DFT results

DFT (r2SCAN) predicts that Hf<sub>2</sub>TiSiGe (Cm, monoclinic) has a DOS within ~0.4 eV of E<sub>F</sub> of 0.592 states/eV per atom and a mixing enthalpy with respect to C2/m Hf<sub>2</sub>TiSi<sub>2</sub> and C2/m Hf<sub>2</sub>TiGe<sub>2</sub> of 1.388 meV atom⁻¹. hybrid DFT (HSE06) gives O<sub>N</sub> in Ba<sub>3</sub>FeN<sub>3</sub> (P6<sub>3</sub>/m, hexagonal) (substitution level 1/12) a DOS within ~0.4 eV of E<sub>F</sub> of 0.137 states/eV per atom, a spin polarisation near the Fermi level of 11.42 %, a net spin magnetization integrated over the cell of 1 Bohr magnetons and a max. atomic spin moment m<sub>s</sub> of 2.464 Bohr magnetons. DFT (PBEsol) predicts that Li<sub>V</sub> in A15 V<sub>3</sub>Pd (Pm-3n, cubic) (substitution level 1/24) has a DOS within ~0.4 eV of E<sub>F</sub> of 1.206 states/eV per atom. DFT (PBEsol) gives Mo<sub>Sc</sub> (site 3 of 3) in Sc<sub>5</sub>O<sub>2</sub> (P-1, triclinic) (substitution level 1/20) a DOS within ~0.4 eV of E<sub>F</sub> of 0.955 states/eV per atom. r2SCAN+SOC predicts that Pd<sub>2</sub>BiO<sub>4</sub> (P-1, triclinic) has a DOS within ~0.4 eV of E<sub>F</sub> of 0.216 states/eV per atom. HSE12s gives Mn<sub>Cu</sub> (site 3 of 6) in Pt<sub>2</sub>NiCu<sub>5</sub> (P-4m2, tetragonal) (doped with 10% manganese) a DOS within ~0.4 eV of E<sub>F</sub> of 0.222 states/eV per atom, a spin polarisation near the Fermi level of -9.67 %, a net spin magnetization integrated over the cell of 6.899 Bohr magnetons and a max. atomic spin moment m<sub>s</sub> of 4.518 Bohr magnetons. r2SCAN+rVV10 gives Au<sub>Ni</sub> in IrNi (R-3m, rhombohedral) (substitution level 1/16) a DOS within ~0.4 eV of E<sub>F</sub> of 1.325 states/eV per atom. GAM predicts that Si<sub>Ge</sub> in MgPtPdGe (F-43m, cubic) (substitution level 1/8) has a DOS within ~0.4 eV of E<sub>F</sub> of 0.443 states/eV per atom. HISS gives ScCoFeSi2 (I-4m2) a DOS within ~0.4 eV of E<sub>F</sub> of 0.293 states/eV per atom. r2SCAN+SOC predicts that As<sub>Ge</sub> (9-fold site) in Ca<sub>5</sub>Ge<sub>3</sub> (I4/mcm, tetragonal) (substitution level 1/12) has a DOS within ~0.4 eV of E<sub>F</sub> of 0.265 states/eV per atom. DFT (r2SCAN) predicts that MgCdIr<sub>2</sub>Rh<sub>2</sub>Al<sub>2</sub> (P-4m2, tetragonal) (remark: doubtful) has a DOS within ~0.4 eV of E<sub>F</sub> of 0.320 states/eV per atom. DFT (LDA) predicts that PbO<sub>2</sub> (Pnma, orthorhombic) (remark: doubtful: the average over energy may be far from the value at the Fermi level itself, and can even change the other way) has a DOS within ~0.4 eV of E<sub>F</sub> of 0.549 states/eV per atom. r2SCAN-L gives MgNi2In (P4/mmm) a DOS within ~0.4 eV of E<sub>F</sub> of 0.557 states/eV per atom. r2SCAN+SOC gives As<sub>Si</sub> (site 1 of 2) in CaLaAgSi<sub>3</sub> (Fmmm, orthorhombic) (substitution level 1/12) a DOS within ~0.4 eV of E<sub>F</sub> of 0.359 states/eV per atom. PBEsol+SOC gives MgAg<sub>2</sub>Zn (Fm-3m, cubic) a DOS within ~0.4 eV of E<sub>F</sub> of 0.273 states/eV per atom. DFT (r2SCAN) predicts that Pb<sub>Mo</sub> in D019 MoIr<sub>3</sub> (substitution level 1/6) has a DOS within ~0.4 eV of E<sub>F</sub> of 0.531 states/eV per atom.